low-density a-InGaZnO₄ model with ρ = 5.24 g·cm⁻³, O atom (bonded to 3 In and 1 Ga; to 2 In and 1 Ga without the defect; 3.27 Å from the defect) at interstitial H (charge -1; as H on metal; nearest metals Ga at 1.5 Å, Zn at 2.7 Å, Ga at 2.8 Å, Ga at 3.0 Å and In at 3.0 Å) by LAK on r²SCAN geometries (remark: such values missed their lab check; a learned potential made the glass; usually not the lowest form at this charge) -> ¹⁷O quadrupolar coupling constant C_Q 1.77 MHz
amorphous In-Ga-Zn oxide (In:Ga:Zn = 4:1:1), O atom (bonded to 3 In and 1 Ga; 2.48 Å from the defect) at an O vacancy holding two H (charge +2; as one H on metal and a hydroxyl; the missing O was bonded to 4 In; nearest metals In at 2.1 Å, In at 2.2 Å, In at 2.3 Å, In at 2.7 Å and In at 3.6 Å) by r²SCAN (remark: such values missed their lab check; a learned potential made the glass; includes a lasting rearrangement of the glass) -> ¹⁷O quadrupolar coupling constant C_Q -1.66 MHz, quadrupolar asymmetry parameter ηQ 0.68
amorphous In-Zn mixed oxide with a molar In-to-Zn ratio of 5:1, O atom (bonded to 3 In and 1 Zn; 3.66 Å from the defect) at interstitial H (charge +1; as a hydroxyl; nearest metals In at 2.5 Å, In at 2.6 Å, In at 2.7 Å, In at 2.9 Å and In at 3.0 Å) by r²SCAN (remark: such values missed their lab check; a learned potential made the glass) -> ¹⁷O quadrupolar coupling constant C_Q 3.30 MHz, quadrupolar asymmetry parameter ηQ 0.64
a-In₂O₃, O atom (bonded to 4 In; 3.88 Å from the defect) (the higher in coupling of 2 such) at interstitial H (charge -1; as a hydroxyl; nearest metals In at 2.6 Å, In at 2.7 Å, In at 2.8 Å, In at 2.9 Å and In at 3.0 Å) by LAK on r²SCAN geometries (remark: such values missed their lab check; a learned potential made the glass; metals trap two of the electrons, and in HSE06 such forms are almost never as stable as charge +1; includes a lasting rearrangement of the glass) -> ¹⁷O quadrupolar coupling constant C_Q -1.86 MHz
non-crystalline In–Ga–Zn oxide with [In]:[Ga]:[Zn] = 2:2:1, O atom (bonded to 1 In, 1 Ga and 1 Zn; 3.86 Å from the defect) at interstitial H (charge +1; as a hydroxyl; nearest metals Ga at 2.4 Å, In at 2.5 Å, Ga at 2.5 Å, Zn at 2.6 Å and Ga at 2.9 Å) by r²SCAN (remark: such values missed their lab check; a learned potential made the glass) -> ¹⁷O quadrupolar coupling constant C_Q 4.87 MHz, quadrupolar asymmetry parameter ηQ 0.39
non-crystalline In–Ga–Zn oxide with [In]:[Ga]:[Zn] = 2:1:3, O atom (bonded to 2 Ga and 1 Zn; to 1 In, 2 Ga and 1 Zn without the defect; 2.54 Å from the defect) at interstitial H (charge -1; as a hydroxyl; nearest metals Zn at 2.5 Å, Zn at 2.5 Å, Zn at 2.6 Å, In at 2.7 Å and In at 2.7 Å) by r²SCAN (remark: such values missed their lab check; a learned potential made the glass; metals trap two of the electrons, and in HSE06 such forms are almost never as stable as charge +1; includes a lasting rearrangement of the glass) -> ¹⁷O quadrupolar coupling constant C_Q 4.22 MHz, quadrupolar asymmetry parameter ηQ 0.34
amorphous In-Ga mixed oxide with a molar In-to-Ga ratio of 1:1, O atom (neighbours Ga at 1.84 Å (which has 4 O), Ga at 1.88 Å (4 O), In at 2.08 Å (5 O); 3.06 Å from the defect) at interstitial H (charge -1; as H on metal; nearest metals In at 1.7 Å, In at 2.0 Å, Ga at 3.2 Å, Ga at 3.5 Å and In at 3.5 Å) by r²SCAN (remark: such values missed their lab check; a learned potential made the glass; usually not the lowest form at this charge; includes a lasting rearrangement of the glass) -> ¹⁷O quadrupolar coupling constant C_Q 5.82 MHz, quadrupolar asymmetry parameter ηQ 0.26
amorphous In-Ga-Zn oxide (In:Ga:Zn = 2:1:2), O atom (bonded to 2 In, 1 Ga and 1 Zn; 2.58 Å from the defect) at an O vacancy holding two H (charge +2; as one H on metal and a hydroxyl; the missing O was bonded to 1 In, 1 Ga and 2 Zn; nearest metals Zn at 1.8 Å, Zn at 2.0 Å, Ga at 2.2 Å, In at 2.9 Å and Zn at 3.3 Å) by LAK on r²SCAN geometries (remark: such values missed their lab check; a learned potential made the glass) -> ¹⁷O quadrupolar coupling constant C_Q 2.28 MHz
non-crystalline In–Ga–Zn oxide with [In]:[Ga]:[Zn] = 1:3:2, O atom (bonded to 1 In, 1 Ga and 1 Zn at 1.81 to 2.04 Å), defect-free, quenched sample 1 by HSE06 on r²SCAN geometries (remark: such values missed their lab check; a learned potential made the glass) -> ¹⁷O quadrupolar coupling constant C_Q 4.70 MHz
non-crystalline In–Ga–Zn oxide with [In]:[Ga]:[Zn] = 3:1:2, O atom (bonded to 1 In, 1 Ga and 1 Zn; 3.56 Å from the defect) at interstitial H (charge +1; as a hydroxyl; nearest metals Zn at 2.3 Å, Ga at 2.4 Å, Zn at 2.7 Å, In at 2.8 Å and Ga at 2.9 Å) by LAK on r²SCAN geometries (remark: such values missed their lab check; a learned potential made the glass) -> ¹⁷O quadrupolar coupling constant C_Q -4.10 MHz